Simulation summary

| crystal | space group | case | method | remark | result |
|---|---|---|---|---|---|
| CuPt-ordered In2SbAs | R3m | (11-20) surface, 4.4 Å film | HSE06 hybrid DFT | - | electron affinity 3.37 eV |
| Ag3F8H4Li | R-3m, rhombohedral | - | vdW-DF2 | - | mean electron mass 0.61 m_e |
| WRuO4 | Cmmm | F substituting for O (next to 2 Ru and 1 W), under -2% of biaxial strain in the (010) plane ({110} on the underlying tetragonal axes), 1 in 16 | DFT (PBE) | - | lattice constant a 6.681 Å; lattice constant b 6.969 Å; lattice constant c 2.774 Å; mean distance from the doped site to its 3 nearest neighbours 2.078 Å; change in volume per atom 0.110 % |
| Al2In2N5Sc | R3m, rhombohedral | - | SevenNet-0+D3(BJ) (machine-learned potential) | - | shear modulus (Hill average) 59.83 GPa; Young's modulus (Hill average) 159.8 GPa; elastic constant C11 257.0 GPa; elastic constant C12 112.8 GPa; elastic constant C13 101.2 GPa; elastic constant C33 319.6 GPa |
| GeSi5W3 | Fmm2, orthorhombic | - | MACE-MPA-0 (machine-learned potential) | - | volume 13.8 Å³/atom |
| hexagonal-diamond Ge(11-20) slab | P63/mmc, hexagonal | slab thickness 10.0 Å, H-passivated | HSE06 hybrid DFT | - | calculated band gap 1.73 eV |
| LiMnF3 | P6322 | neutral Cu interstitial, 30-atom cell | SCAN | not the ground state | net spin moment of the cell 29 μB; largest spin moment on one atom 4.640 μB |
| Al3SnTiW | Fdd2, orthorhombic | - | revTPSS | doubtful: it includes the strain energy of another functional's geometry | energy of formation 0.06 eV/atom |